1. TiMoN2 (P3m1), Bi substituting for Mo (site 1 of 2), 1 in 8: DFT-PBEsol unit cell dimension a 2.899 Å, c-axis lattice parameter 11.05 Å, average of the 6 shortest interatomic distances from the doping site 2.369 Å, relative change in volume per atom 4.009 %
2. δ-TiH$_2$ (Fm$\bar{3}$m, no. 225), F$_\text{H}$, on 1 of 16 sublattice sites: DFT-r2SCAN unit cell dimension a 4.472 Å, average of the 4 shortest interatomic distances from the doping site 2.028 Å, relative change in volume per atom 4.341 %
3. hcp Cd (P6$_3$/mmc, no. 194), Ga$_\text{Cd}$, on 1 of 36 sublattice sites: DFT-PBEsol unit cell dimension a 2.912 Å, c-axis lattice parameter 5.719 Å, average of the 12 shortest interatomic distances from the doping site 3.105 Å, relative change in volume per atom -0.046 %
4. C14 Laves phase TaFe$_2$, Ru$_\text{Fe}$ (site 2 of 2), 12.5% Ru-doped: DFT-PBEsol (remark: doubtful) unit cell dimension a 4.727 Å, c-axis lattice parameter 7.842 Å, average of the 6 shortest interatomic distances from the doping site 2.459 Å, relative change in volume per atom 2.693 %
5. GeSb$_2$S$_2$Te$_2$ (R3m, no. 160): rev-vdW-DF2 unit cell dimension a 4.076 Å, c-axis lattice parameter 38.80 Å
6. AlN, (110) film, about 11 Å thick: DFT-PBEsol unit cell dimension a 3.095 Å, unit-cell edge length b 4.378 Å, nearest-neighbor distance averaged over all atoms 1.856 Å, separation of the outermost nuclei along the surface normal 9.277 Å
7. InGa$_4$PAs$_4$ (Cm, no. 8): DFT-PBE unit cell dimension a 13.54 Å, unit-cell edge length b 4.089 Å, c-axis lattice parameter 10.02 Å, lattice parameter β (conventional cell) 119.4 deg
8. Mg-Lu compound Mg$_3$Lu (Pm$\bar{3}$m, no. 221): DFT (LDA) unit cell dimension a 4.514 Å, calculated density 4.475 g/cm³, nearest-neighbor distance averaged over all atoms 3.192 Å, closest atom–atom distance 3.192 Å
9. α-GeTe (R3m, no. 160): DFT-PBEsol unit cell dimension a 4.155 Å, c-axis lattice parameter 10.44 Å [lab value: a = 4.17, c = 10.71 Å (rhombohedral)]
10. SnSiGe$_2$ (P3m1, no. 156), Bi$_\text{Sn}$, on 1 of 9 sublattice sites: DFT-PBEsol unit cell dimension a 4.130 Å, c-axis lattice parameter 6.810 Å, average of the 4 shortest interatomic distances from the doping site 2.688 Å, relative change in volume per atom 0.885 %
11. Cd$_3$ZnS$_2$Te$_2$ (Cmm2, no. 35): DFT-r2SCAN unit cell dimension a 8.589 Å, unit-cell edge length b 8.715 Å, c-axis lattice parameter 6.061 Å
12. Ga$_5$AlP$_4$As$_2$ (P3m1, no. 156): DFT-PBEsol unit cell dimension a 3.885 Å, c-axis lattice parameter 19.24 Å
13. TiMoSe2Te2 (P-6m2), Sb substituting for Se, under -0.8% of biaxial strain in the (0001) plane (on the ordered crystal's own axes), 1 in 8: PBE+D3(BJ) unit cell dimension a 3.381 Å, c-axis lattice parameter 13.35 Å, average of the 3 shortest interatomic distances from the doping site 2.739 Å, relative change in volume per atom -0.095 %
14. SiGeO$_4$ (Pnc2, no. 30), vanadium at the germanium position, on 1 of 4 sublattice sites: DFT-PBE unit cell dimension a 4.715 Å, unit-cell edge length b 4.261 Å, c-axis lattice parameter 5.230 Å, average of the 6 shortest interatomic distances from the doping site 1.925 Å, relative change in volume per atom 0.721 %
15. MoVS$_4$ (molybdenum vanadium sulfide) (P$\bar{6}$m2, no. 187), P$_\text{S}$ (next to 3 Mo), on 1 of 16 sublattice sites: PBE+D3(BJ) unit cell dimension a 3.156 Å, c-axis lattice parameter 11.60 Å, average of the 3 shortest interatomic distances from the doping site 2.419 Å, relative change in volume per atom -1.124 %
16. Cr$_6$CdGe (chromium cadmium germanide) (Pm$\bar{3}$, no. 200): DFT-PBEsol unit cell dimension a 4.631 Å
17. HfC (hafnium carbide) (P6$_3$mc, no. 186): DFT-PBEsol unit cell dimension a 3.767 Å, c-axis lattice parameter 9.241 Å, calculated density 11.14 g/cm³, nearest-neighbor distance averaged over all atoms 2.171 Å, closest atom–atom distance 2.166 Å [lab value: HfC (cubic, Fm-3m): density = 12.7 g/cm³]
18. InAlPAs (R3m, no. 160): DFT-PBE unit cell dimension a 4.116 Å, c-axis lattice parameter 20.32 Å, calculated density 4.139 g/cm³, nearest-neighbor distance averaged over all atoms 2.497 Å, closest atom–atom distance 2.468 Å
19. TaSiC$_2$ (R3m, no. 160), P$_\text{C}$ (next to 3 Si and 1 Ta), on 1 of 14 sublattice sites: DFT-PBE unit cell dimension a 3.238 Å, c-axis lattice parameter 16.95 Å, average of the 4 shortest interatomic distances from the doping site 2.308 Å, relative change in volume per atom 3.158 %
20. CdTe (cadmium telluride) (C2, no. 5), (10$\bar{1}$0) biaxial strain, ε$_∥$ = -1.5%: DFT-PBE (remark: doubtful) unit cell dimension a 8.182 Å
21. GaAlN2 (P3m1), O substituting for N (next to 3 Al and 1 Ga), 1 in 18: DFT-PBEsol unit cell dimension a 3.149 Å, c-axis lattice parameter 5.145 Å, average of the 4 shortest interatomic distances from the doping site 2.004 Å, relative change in volume per atom 1.160 %
22. Bi$_2$Sb$_2$S$_3$Te$_3$, Ti$_\text{Sb}$ (6-fold site) in a sheet, on 1 of 4 sublattice sites: DFT-PBE unit cell dimension a 4.151 Å, unit-cell edge length b 7.246 Å, separation of the outermost nuclei along the surface normal 7.467 Å, average of the 6 shortest interatomic distances from the doping site 2.774 Å, per-atom area change ΔA/A$_0$ -0.448 %
23. rock-salt ScN (Fm$\bar{3}$m, no. 225), Ga$_\text{Sc}$, on 1 of 16 sublattice sites: DFT-PBE unit cell dimension a 4.500 Å, average of the 6 shortest interatomic distances from the doping site 2.244 Å, relative change in volume per atom -0.720 %
24. IrO$_2$ (iridium oxide), slab cut parallel to the (100) plane, film thickness ~11 Å: DFT-PBEsol unit cell dimension a 3.156 Å, unit-cell edge length b 4.479 Å, nearest-neighbor distance averaged over all atoms 1.956 Å, separation of the outermost nuclei along the surface normal 10.94 Å
25. Al$_2$PAs (R3m, no. 160): DFT-PBE unit cell dimension a 3.971 Å, c-axis lattice parameter 38.92 Å, calculated density 2.996 g/cm³, nearest-neighbor distance averaged over all atoms 2.415 Å, closest atom–atom distance 2.386 Å
26. GaSb (gallium antimonide) (R3m, no. 160), Hg$_\text{Ga}$, -1.5% (111) epitaxial strain, dopant fraction 1/16: DFT-PBE unit cell dimension a 4.328 Å, c-axis lattice parameter 10.90 Å, average of the 4 shortest interatomic distances from the doping site 2.764 Å, relative change in volume per atom 0.496 %
27. Sb$_2$SeTe$_2$ (C2/m, no. 12), I$_\text{Te}$ (6-fold site), on 1 of 12 sublattice sites: PBE+D3(BJ) unit cell dimension a 7.279 Å, unit-cell edge length b 4.264 Å, c-axis lattice parameter 19.42 Å, average of the 6 shortest interatomic distances from the doping site 3.272 Å, relative change in volume per atom 0.813 %
28. Pt-Ni compound Pt$_3$Ni$_4$ (C2/m, no. 12): DFT-PBE unit cell dimension a 11.41 Å, unit-cell edge length b 2.695 Å, c-axis lattice parameter 6.411 Å, calculated density 14.76 g/cm³, nearest-neighbor distance averaged over all atoms 2.534 Å, lattice parameter β (conventional cell) 110.6 deg
29. CsRbAgSbCl$_6$ (F$\bar{4}$3m, no. 216), Zn$_\text{Sb}$, on 1 of 4 sublattice sites: DFT-r2SCAN unit cell dimension a 10.51 Å, relative change in volume per atom -4.210 %
30. WMoSe4 (P-6m2), Cr substituting for Mo, under -1.2% of biaxial strain in the (0001) plane, 1 in 4: PBE+D3(BJ) (remark: doubtful) unit cell dimension a 3.240 Å, c-axis lattice parameter 12.78 Å, average of the 6 shortest interatomic distances from the doping site 2.446 Å, relative change in volume per atom -0.330 %
31. Co-Ga-Al compound Co$_2$GaAl, slab cut parallel to the (110) plane, film thickness ~8 Å: DFT-PBEsol unit cell dimension a 4.010 Å, unit-cell edge length b 5.643 Å, nearest-neighbor distance averaged over all atoms 2.421 Å, separation of the outermost nuclei along the surface normal 6.496 Å
32. HfTiSe$_4$ (hafnium titanium selenide) (C2/m, no. 12): r2SCAN+D3(BJ) unit cell dimension a 13.77 Å, unit-cell edge length b 3.654 Å, c-axis lattice parameter 6.326 Å, calculated density 6.364 g/cm³, nearest-neighbor distance averaged over all atoms 2.585 Å, lattice parameter β (conventional cell) 117.2 deg